Computed values

NiLaP2 (I-4m2, No. 119)
functional: r²SCAN
nearest neighbours (Ni–P): 2.30 Å
nearest neighbours (P–P): 2.30 Å
nearest neighbours (La–Ni): 3.03 Å

Zn5Tm4Ge6 (Cmc21, No. 36)
functional: r²SCAN
nearest neighbours (Zn–Ge): 2.48 Å
nearest neighbours (Ge–Ge): 2.49 Å
nearest neighbours (Tm–Ge): 2.85 Å

Re2PuSiC (Cmcm, No. 63)
functional: r²SCAN
nearest neighbours (Re–C): 1.95 Å
nearest neighbours (Re–Si): 2.47 Å
nearest neighbours (Pu–C): 2.73 Å

HfY2Cs3S6 (C2/m, No. 12)
functional: r2SCAN+rVV10
nearest neighbours (Hf–S): 2.60 Å
nearest neighbours (Y–S): 2.75 Å
nearest neighbours (Cs–S): 3.39 Å